Calculations on Zr on Si's site next to interstitial Cu in alpha-quartz SiO2 (P3221) (charge 0, spin 1/2, about C1 symmetry, nucleus: Zr with 4 O at 1.93 to 2.00 Å and 1 Cu at 2.61 Å, part of the defect, 2.61 Å from the atom with the most spin) with r2SCAN on HSE06 geometries (remark: hardly checked against measurements for such a metal; this charge is never the stable one; the isotropic part lacks core polarization; in a test radical the isotropic part was over 25% off the all-electron value) yield a ⁹¹Zr dipolar hyperfine term T (A∥ = a_iso + 2T) of -10.2 MHz.

With DFT-HSE06, we obtain for the C–Ta complex (C_O–Ta_Hf) in HfZrO4 (Pc, monoclinic) (polar orthorhombic phase, Hf and Zr in alternate (001) planes, charge 0, spin 1/2, on the O site with 2 Hf and 1 Zr at a mean 2.11 Å, about C1 symmetry, nucleus: Zr with 6 O at 2.04 to 2.30 Å and 1 C at 2.26 Å, 2.26 Å from the atom with the most spin) (remark: hardly checked against measurements for such a metal; this charge is never the stable one; the isotropic part lacks core polarization) a ⁹¹Zr dipolar hyperfine term T (A∥ = a_iso + 2T) of -1.37 MHz.

Calculations on the C–Ge complex (C_O–Ge_Zr) in baddeleyite (ZrO2) (charge -1, spin 1/2, on the O site with 4 Zr at a mean 2.21 Å, about C1 symmetry, nucleus: Zr with 6 O at 2.02 to 2.34 Å and 1 C at 2.32 Å, 2.32 Å from the atom with the most spin) with r2SCAN on HSE06 geometries (remark: this charge is never the stable one; the isotropic part lacks core polarization; in a test radical the isotropic part was over 25% off the all-electron value) yield a ⁹¹Zr dipolar hyperfine term T (A∥ = a_iso + 2T) of -4.02 MHz.

With PBEsol on HSE06 geometries, we obtain for the Hf–Zr complex (Hf_Al–Zr_Al) in wurtzite AlN (charge 0, spin 1, about Cs symmetry, nucleus: Zr with 5 N at 2.09 to 2.79 Å, part of the defect and with the most spin) (remark: hardly checked against measurements for such a metal; the ground state is unsure; the orbital term is left out, and may be large; the isotropic part lacks core polarization) a ⁹¹Zr dipolar hyperfine term T (A∥ = a_iso + 2T) of -7.95 MHz.

Calculations on the Zr–vacancy complex (Zr_Hf–Vac_O) in HfO2 (Pca21, orthorhombic) (charge -1, spin 1/2, on the O site with 4 Hf at a mean 2.18 Å, about C1 symmetry, nucleus: Zr with 6 O at 2.10 to 2.42 Å, part of the defect and with the most spin) with PBEsol on HSE06 geometries (remark: hardly checked against measurements for such a metal; the electron may be partly the host's own; the orbital term is left out, and may be large; the isotropic part lacks core polarization) yield a ⁹¹Zr dipolar hyperfine term T (A∥ = a_iso + 2T) of 9.32 MHz.

Calculations on an oxygen divacancy (Vac_O–Vac_O) in ZrSiO4 (I41/amd, tetragonal) (charge +1, spin 1/2, about C2v symmetry, nucleus: Zr with 6 O at 2.11 to 2.23 Å, 2.95 Å from the atom with the most spin) with DD-PBE0 on HSE06 geometries (remark: hardly checked against measurements for such a metal; the orbital term is left out, and may be large; the isotropic part lacks core polarization) yield a ⁹¹Zr dipolar hyperfine term T (A∥ = a_iso + 2T) of -4.31 MHz.